Calculated properties

## half-Heusler PbAuLa
DFT (r2SCAN) results
formation energy per atom: -0.88 eV atom⁻¹

## tetragonal Be₂Rh₂Th [I4/mmm, no. 139]
DFT (PBE) results
formation energy per atom: -0.68 eV atom⁻¹

## hexagonal IrNi [P6₃/mmc, no. 194]
DFT (r2SCAN) results
formation energy per atom: 0.04 eV atom⁻¹

## monoclinic FeMnLuO₄ [P2/m, no. 10]
DFT (r2SCAN) results
formation energy per atom: -2.54 eV atom⁻¹

## tetragonal CdTl₂SiSe₄ [I4̄2m, no. 121]
r²SCAN+rVV10 results
formation energy per atom: -0.60 eV atom⁻¹

## tetragonal Be₂LaH₇ [P4₁2₁2, no. 92]
r²SCANh results
formation energy per atom: -0.24 eV atom⁻¹

## orthorhombic Fe₂CaO₄ [Cmc2₁, no. 36]
hybrid DFT (HSE06) results
formation energy per atom: -2.12 eV atom⁻¹
experiment: Fe2CaO4 (Pnma): formation enthalpy -363.37 kcal/mol (298 K)

## Na2Li3AuSb2 [P63/mmc]
DFT (r2SCAN) results
formation energy per atom: -0.56 eV atom⁻¹